DFT results

| compound | system | functional | remark | smallest-magnitude principal value of the ¹⁷⁷Hf hyperfine tensor [MHz] | intermediate-magnitude principal value of the ¹⁷⁷Hf hyperfine tensor [MHz] | ¹⁷⁷Hf principal hyperfine coupling constant (largest in magnitude) [MHz] |
|---|---|---|---|---|---|---|
| m-hafnium dioxide | N–C complex (N_O–C_O), charge 0, spin 1/2, on the O site with 4 Hf at a mean 2.20 Å and the O site with 3 Hf at a mean 2.08 Å, about C1 symmetry, nucleus: Hf with 6 O at 2.05 to 2.25 Å and 1 N at 2.55 Å, 3.87 Å from the atom with the most spin | hybrid DFT (HSE06) | this charge is never the stable one; the isotropic part lacks core polarization | 9.96 | 10.6 | 14.7 |